DFT results

Within DFT-r2SCAN, BaSrZrGeO6 (F-43m) is found to have a unit-cell parameter a of 8.016 Å.